Simulation summary

Formula  Case  Theory  Remark  Common logarithm of the net per-site reaction rate in s⁻¹ at 150 °C, competition from other reactions ignored  Common logarithm of the net per-site reaction rate in s⁻¹ at 250 °C, competition from other reactions ignored  Common logarithm of the net per-site reaction rate in s⁻¹ at 350 °C, competition from other reactions ignored  Common logarithm of the net per-site reaction rate in s⁻¹ at 450 °C, competition from other reactions ignored
methylated amorphous SiO2 with 2.8 × 10¹⁴ Si-CH3/cm² and 1.4 × 10¹⁴ OH/cm² (SiOCH model)  reaction C4H12NSi* + H2O → C4H13NOSi + H* at a full inhibitor layer of bis(dimethylamino)dimethylsilane (bound by SiMe2(NMe2)2 + H* → SiC4H12N* + C2H7N; 0.7 per nm²), 1.45 nm² slab cell, gas phase at 10 Pa  transition-state theory on rev-vdW-DF2//r2SCAN+rVV10  r2SCAN+rVV10 missed its lab check on layers' densities and losses; one patch of a glass that a learned potential made; the slab may have a lower form  -15.4  -12.5  -10.6  -9.1